DFT results

Crystal & Space group & Case & Theory & Result \\
\hline
4H-silicon carbide & #186 & Ge substitutional on Si neighboring a Be substitutional on Si (GeSi–BeSi), 4H polytype, charge -1, spin 1/2, on the hexagonal site of Si and the hexagonal site of Si, about C1 symmetry, nucleus: C with 3 Si at 1.85 to 1.86 Å, with the most spin & r2SCAN on HSE06 geometries & net spin on the atom (in its Voronoi cell) 0.521 electrons \\
monoclinic hafnium oxide & #14 & Ti substitutional on Hf neighboring a Si substitutional on Hf (TiHf–SiHf), charge -1, spin 1/2, about C1 symmetry, nucleus: Hf with 7 O at 2.05 to 2.25 Å, 3.33 Å from the atom with the most spin & r2SCAN on HSE06 geometries & net spin on the atom (in its Voronoi cell) 0.004 electrons \\
HfZrO4 & Pc & N on O's site next to Sr on Hf's site, polar orthorhombic phase, Hf and Zr in alternate (001) planes, charge 0, spin 1/2, on the O site with 2 Hf and 1 Zr at a mean 2.11 Å, about C1 symmetry, nucleus: Hf with 7 O at 2.03 to 2.37 Å, 3.0 Å from the atom with the most spin & hybrid DFT (HSE06) & net spin on the atom (in its Voronoi cell) 0.008 electrons; net p spin on the atom (in its PAW sphere) 0.001 electrons; net d spin on the atom (in its PAW sphere) 0.006 electrons \\